the gas-phase protolysis Ti(CH3)2Cp2 + HI → Ti(CH3)2CpI + CpH by PW6B95-D3(BJ)//ωB97X-D3(BJ) (remark: the same calculation in ωB97M-V missed its lab check on activation energies) -> transition-state enthalpy at 298 K (relative to the separated reactants, singlet path, step 2 of 2) 106.2 kJ/mol
N on O's site near the interface of SiO2 on the polar faces of Al0.25Ga0.75N, 1.2 Å into the amorphous SiO2 from interface 2, the N face, (000-1), of Al0.25Ga0.75N against SiO2, at a site bonded to 2 Si, Fermi level at the VBM of Al0.25Ga0.75N, against N2 molecules and O2 molecules by HSE (remark: one site in one model; not checked against measurements) -> formation energy (charge 0) 4.24 eV, formation energy (charge -1) 6.07 eV
NH3* + O* → NH2* + OH* on Ir(111) (9.7 O/nm² precoverage), surface cell area 1.03 nm² by harmonic transition-state theory on rev-vdW-DF2 (remark: this method missed its lab check on clean surfaces' barriers; the layer rearranges into a higher form than its reference, and a lower one may exist; the search may have missed a lower arrangement of the layer) -> log10 of the forward rate constant in s⁻¹ (200 °C, per site at unit coverages) 7.1, log10 of the forward rate constant in s⁻¹ (300 °C, per site at unit coverages) 8.2, log10 of the forward rate constant in s⁻¹ (400 °C, per site at unit coverages) 8.9, log10 of the backward rate constant in s⁻¹ (300 °C, per site at unit coverages) 12.8
reaction MoCp(CO)2(NO)* → Mo(CO)2(NO)* + (Cp)* on Mo(321) precovered with 10.8 O per nm², surface cell area 1.67 nm² by rev-vdW-DF2 (remark: this method missed its lab check on clean surfaces' barriers; the surface itself rearranges; the layer rearranges into a higher form than its reference, and a lower one may exist; only an estimate, as no saddle converged) -> activation barrier from the adsorbed reactant 2.59 eV, energy of the transition state relative to the gas-phase reactant -0.54 eV
ZnO (zinc oxide), Cu_Zn-S_O associate, charge 0, spin 1/2, about Cs symmetry, nucleus: Zn with 3 O at 1.96 Å and 1 S at 2.25 Å, 3.66 Å from the atom with the most spin, mean of 2 alike by PBEsol on HSE06 geometries (remark: the isotropic part lacks core polarization) -> isotropic ⁶⁷Zn hyperfine coupling a -1.21 MHz, axial ⁶⁷Zn hyperfine coupling b (A∥ = a + 2b) -0.55 MHz
TaN (tantalum nitride) (P-6m2, no. 187), Cd diffusing by the vacancy mechanism, substitutional on the N site, paired with V_N by r²SCAN (remark: not checked against measurements; a structure wasn't relaxed in its final electronic state; activation energies built on it missed their lab check) -> migration barrier (within the (001) plane) 3.88 eV, upper bound on the migration barrier (in all three dimensions) 4.47 eV, top of the highest hop in which the guest moves (above the lowest guest-vacancy pair) 1.50 eV
chlorinated α-Al2O3(0001), with 5.1 terminal Cl and 5.1 bridging OH per nm², band of the bend of OH bonded to three Al (mixed with the antisymmetric Al-O stretch of OH bonded to three Al; the lower in wavenumber of 2 such; 7 modes per cell), cell area 1.4 nm² by GGA-PBEsol (remark: not checked against measurements; less sure, as it couples to atoms that were held; rough, from few k-points) -> infrared intensity (per cell, summed over both in-plane directions) 1300 km/mol
a-In-Ga-O (cation ratio In:Ga = 1:5), Ga atom (bonded to 4 O; 3.94 Å from the defect) at an O vacancy holding one H (charge -1; as H on metal; the missing O was bonded to 4 Ga; nearest metals Ga at 1.4 Å, Ga at 1.8 Å, Ga at 2.3 Å, Ga at 2.5 Å and Ga at 3.3 Å) by r²SCAN (remark: such values missed their lab check; a learned potential made the glass; it may ionize in a larger cell; metals trap two of the electrons, and in HSE06 such forms are almost never as stable as charge +1; the sign means little, as η is near 1) -> quadrupole coupling C_Q of ⁷¹Ga -17.2 MHz, field-gradient asymmetry η 0.94
OH-covered amorphous SiO2 (4.1 nm⁻²), etch step (*O)2SiF2 + HF(g) + NH3(g) → (*O)SiF3 + *OH + NH3(g) (HF breaking the Si-O back bond, with NH3 as the proton's relay), initial first coordination shell of one Si: F at 1.58, 1.58 Å and O at 1.59, 1.61 Å, in-plane cell area 1.45 nm² by HSE06-D3(BJ)//r²SCAN+rVV10 (remark: r2SCAN+rVV10 missed its lab check on barriers; a barrierless path may exist; a higher saddle may lie on the way; one patch of a glass that a learned potential made; one site of one small amorphous model; the product is barely a minimum; the reference surface relaxed to a lower form; the saddle covers only a later part of the step; the saddle covers only part of the step; the surface is metastable, as it has a lower form) -> reverse barrier (from the adsorbed products) 0.04 eV
cleavage of the Ge–Ge bond in GeH2(GeH3)-GeH3 (Ge cluster model) by F⁻ in aqueous solution, with 1 more explicit water and 1 M etchant, direct path bypassing any adduct by ωB97M-V/C-PCM//B3LYP-D4 (remark: this method missed its lab check; no saddle was found, so a constrained structure stands in for it; in ωB97M-V/SMD it lies below a neighboring minimum, so is no barrier from that side; with so few waters the separated reactants lie too high, so the etchant seems too reactive) -> Gibbs energy of the first transition state relative to the separated reactants (Ge-F forms and Ge-Ge breaks, 25 °C) 94.4 kJ/mol
interstitial O at the Σ5 (310)[001] symmetric tilt grain boundary in θ-CuAl2, 1.1 at/nm² of solute by PBEsol + Landauer transport (remark: the same calculation in r2SCAN missed its lab check on pure metals' clean boundaries; may include another fault beside the boundary; may not be converged) -> specific resistance added to the clean boundary's 0.167 fΩ m², specific resistance 0.614 fΩ m², mean electron reflection probability 37.0 %, Landauer conductance per area 0.6026 ×10¹⁵ S/m²
Si3N4(0001) (β phase, NH2: 6.0 nm⁻², NH: 6.0 nm⁻²), O atom (in C6H14O3V; bonded to V) of the adsorbed product of the step N-H* + VO(OiPr)3 → N-VO(OiPr)2* + iPrOH, surface coverage 0.67 nm⁻² by r²SCAN+rVV10 (remark: the product may have lower forms) -> bond length O-V 1.58 Å, height above the adsorbate-free surface's top heavy atom 2.6 Å
reaction of aqueous OH⁻ with the Si(OH)3–SbH2 cluster (Sb-doped Si model) breaking the Si–Sb bond, 3 additional explicit H₂O, etchant at 1 mol L⁻¹, associative reaction path by B3LYP-D4/C-PCM (remark: this method missed its lab check) -> Gibbs energy rise at 25 °C (between the two points that set ωB97M-V's barrier) 66.5 kJ/mol
initially bare W(110), after adding 14.2 F per nm², one impact of a neutral 15 eV Ar atom, incident along the normal, aimed at a point 0.1 Å from the highest atom, which is F, on a line that passes 0.08 Å from F 1.6 Å above the top and 1.37 Å from W at the top, slab at 0 K, depths below the host's highest atom, negative above it by r²SCAN molecular dynamics (remark: one trajectory, not a mean) -> kinetic energy of the projectile (at 75.9 fs) 3.23 eV, kinetic energy of the projectile (at 92.2 fs) 3.22 eV
non-crystalline In–Ga–Zn oxide with [In]:[Ga]:[Zn] = 1:1:2, O atom (bonded to 1 In, 1 Ga and 1 Zn; 3.27 Å from the defect) at an O vacancy (charge 0; the missing O was bonded to 1 Ga and 2 Zn; nearest metals Zn at 1.6 Å, Ga at 1.6 Å, Zn at 2.1 Å, Zn at 3.3 Å and Ga at 3.3 Å) by LAK on r²SCAN geometries (remark: such values missed their lab check; a learned potential made the glass; includes a lasting rearrangement of the glass) -> quadrupole coupling C_Q of ¹⁷O 4.82 MHz
3-layer stack of α-In2Se3-type Ga2Se3 (fourfold side down) in AbBcA BcCaB CaAbC stacking, anion positions in capital letters, lowest atomic plane first by optB86b-vdW (remark: not checked against measurements; rough, as the gap is nearly or fully closed) -> valence band maximum relative to the vacuum above -6.144 eV, conduction band minimum relative to the vacuum above -6.267 eV
amorphous Al2O3 on amorphous In3GaZn2O8, O atom (bonded to 2 Al at 1.77 to 1.79 Å and 1 In at 2.18 Å; 2.6 Å from the defect's centre; 2.2 Å into the amorphous Al2O3 from the interface) at an O vacancy (charge +2; 1.2 Å into the amorphous Al2O3 from the interface) in a stack by PBEsol ΔSCF on HSE06 geometries (remark: atoms' shifts narrowly missed their lab check; one small model of the interface; includes a wider rearrangement of the stack) -> core-level O 1s binding-energy shift (relative to the mean line inside the amorphous Al2O3 without the defect) -0.22 eV, initial-state part of the O 1s shift (relative to the mean line inside the amorphous Al2O3 without the defect) 0.24 eV, final-state (screening) part of the O 1s shift (relative to the mean line inside the amorphous Al2O3 without the defect) -0.46 eV
the product complex of the gas-phase protolysis MnCp2 + HI → MnCpI + CpH, sextet by ωB97X-D3(BJ) -> Mn-C distance (bond that the reaction breaks) 2.68 Å, Mn-C Mayer bond order (bond that the reaction breaks) 0.31, H-I distance (bond that the reaction breaks) 5.38 Å, H-I Mayer bond order (bond that the reaction breaks) 0.00, Mn-I distance (bond that the reaction forms) 2.57 Å, Mn-I Mayer bond order (bond that the reaction forms) 0.98
GaN (gallium nitride), Mn_Ga-S_N associate, charge +1, spin 2, about Cs symmetry, nucleus: Ga with 4 N at 1.94 to 1.96 Å, 3.29 Å from the atom with the most spin, mean of 2 alike by PBEsol on HSE06 geometries -> net spin on the atom (in its Voronoi cell) 0.011 electrons
RuOF4 + N2H4 → Ru(NH2NH)(OH)F4 addition transition state in the gas phase, on the S = 0 spin surface by ωB97X-D3(BJ) (remark: spin-contaminated) -> H-N distance (breaking bond) 1.84 Å, H-N Mayer bond order (breaking bond) 0.08, Ru-N distance (forming bond) 2.83 Å, Ru-N Mayer bond order (forming bond) 0.19, H-O distance (forming bond) 1.00 Å, H-O Mayer bond order (forming bond) 0.84
a-In-Ga-O (cation ratio In:Ga = 1:2), O atom (bonded to 3 In; 3.84 Å from the defect) at an O vacancy (charge 0; the missing O was bonded to 2 In and 1 Ga; nearest metals Ga at 1.5 Å, In at 1.8 Å, In at 2.3 Å, Ga at 3.4 Å and Ga at 3.4 Å) by r²SCAN (remark: such values missed their lab check; a learned potential made the glass) -> quadrupole coupling C_Q of ¹⁷O 5.67 MHz, field-gradient asymmetry η 0.65
reaction ZrCpCl* → Zr(Cp)* + Cl* on Si-terminated ZrSi2(021) (axes c < a < b) by harmonic transition-state theory on RPBE//rev-vdW-DF2 -> log10 of the forward rate constant in s⁻¹ (200 °C) 8.0, log10 of the forward rate constant in s⁻¹ (300 °C) 8.9, log10 of the forward rate constant in s⁻¹ (400 °C) 9.5, log10 of the backward rate constant in s⁻¹ (300 °C, per site at unit coverages) 6.5
reaction Ru(acac)2(CO)2* → Ru(acac)(CO)2* + acac* on Al-terminated RuAl(100) precovered with 22.3 Ru per nm², 1.61 nm² cell, acac: acetylacetonate by harmonic transition-state theory on r²SCAN+rVV10//rev-vdW-DF2 (remark: the same calculation in rev-vdW-DF2 missed its lab check on clean surfaces' barriers; may include the slab's own magnetism; the program warned about an electronic state; the search may have missed a lower arrangement of the layer; DFT didn't follow the whole path; may be too fast, as any rise to the separated fragments isn't counted) -> log10 of the forward rate constant in s⁻¹ (200 °C) 7.1, log10 of the forward rate constant in s⁻¹ (300 °C) 8.1, log10 of the forward rate constant in s⁻¹ (400 °C) 8.8
near-surface C out-diffusion in Ti(0001), 1.9 carbon atoms per square nanometer, reaching the best surface site from the best buried site no deeper than 2.15 Å by r²SCAN+rVV10 + harmonic transition-state theory on rescaled rev-vdW-DF2 geometries and vibrations (remark: the same calculation in rev-vdW-DF2 missed its lab check; magnetic, but relaxed without spin) -> log10 of the rate constant in s⁻¹ (200 °C) 3.6, log10 of the rate constant in s⁻¹ (300 °C) 5.3, log10 of the rate constant in s⁻¹ (400 °C) 6.5